When the (100) surface of CaMnC (space group P42/nnm) is calculated with RPBE (remark: on the second side of (100), nearest to Mn), the RPBE activation energy for N2 dissociation from the gas phase is 0.09 eV.
When the (001) surface of Sc12ZrAl3 (space group P4/mmm) is calculated with RPBE (remark: on the Sc side of (001), with the saddle 2.72 eV below the gas), the RPBE activation energy for N2 dissociation from the gas phase is 0.00 eV.
When alpha-uranium metal(001) is calculated with RPBE (remark: on (001), with the saddle 0.94 eV below the gas), the RPBE activation energy for N2 dissociation from the gas phase is 0.00 eV.
When tetragonal MnCo3Al2(110) (space group P4/mmm) is calculated with RPBE (remark: on (110), next to Co and Mn), the RPBE activation energy for N2 dissociation from the gas phase is 1.02 eV and the DFT-RPBE transition state energy for dissociative chemisorption of N2 is 1.02 eV.
When orthorhombic MnFeB3(131) (space group Cmcm) is calculated with RPBE (remark: on (131), next to B, Fe and Mn), the RPBE activation energy for N2 dissociation from the gas phase is 2.61 eV.
When orthorhombic Mn3Fe(110) (space group Pmmm) is calculated with RPBE (remark: on (110), next to Mn), the RPBE activation energy for N2 dissociation from the gas phase is 0.43 eV.